crystal	symmetry	case	method	remark	electron effective mass [m₀]	experiment
monoclinic GaAlNSb	Cc	-	LDA (VWN)	-	0.08	-
Br4I3Cl	Imm2	-	rev-vdW-DF2	-	0.94	-
monoclinic Cu2HgGeSSe3	Cm	-	HSE06 hybrid DFT	-	0.08	-
monoclinic BaCaZnNSb	P21/m	-	WC	-	0.69	-
triclinic HgHI	P1	-	rMGGAC	-	0.51	-
monoclinic YLuZn2P2O2	P2/m	-	DFT (PBEsol)	-	0.37	-
monoclinic Cs2PbCd2Se4	C2/m	-	HSE06 hybrid DFT	-	0.41	-
tetragonal ScBi7O4S8	I4mm	-	rev-vdW-DF2	-	0.36	-
Li2MgZrSe4	P2/m	-	DFT-LDA	-	0.32	-
monoclinic ordered Cs0.5Rb0.5AgS0.5Se0.5	Pm	-	DFT (PBEsol)	doubtful: it relaxed to a cell whose proportions differ from the given one's by over 8%	0.45	-
tetragonal Cs5HF4	I4/m	-	PBEsol+D3(BJ)	-	0.77	-
3R-moly disulfide	-	-	r²SCAN+rVV10	-	0.66	MoS2 (P63/mmc): electron mass = 0.85 m_e (approximate, electron-doped surface layer, density of order 1e13 cm-2, ARPES)
RbBeCl3	Cmc21	-	TASK	-	0.50	-
tetragonal ordered Ga0.2Al0.8As0.4Sb0.6	I-4m2	-	r2SCAN meta-GGA	doubtful	0.25	-
trigonal AlAsSiS	P3m1	-	r²SCAN+D4+SOC	-	0.55	-
CaOCl	C2/m	sheet, 1 layer	rVV10	doubtful	0.85	-
monoclinic CaCdI4	C2/m	2D form, 1 layer thick	HSEsol	-	0.43	-
orthorhombic KTlSe3	Cmc21	-	r²SCAN+SOC	-	0.26	-
tetragonal TiSiO4 (titanium orthosilicate)	P-421m	-	HSE06 hybrid DFT	-	1.94	-
tetragonal ordered Mg0.25Zn0.25Cd0.25Hg0.25Te	I-4	-	DFT (PBEsol)	-	0.07	-
orthorhombic NaLi2Lu3Rh3Sb3	Imm2	-	AM05	-	0.57	-
monoclinic AgAuB2O4	C2	-	PBEsol+D3(BJ)	-	0.81	-
orthorhombic GdYSc2O6	Pmn21	-	r2SCAN meta-GGA	-	2.68	-
rhombohedral RbBrF6 (rubidium hexafluoridobromate(V))	R-3m	-	DFT (PBEsol)	doubtful	2.85	-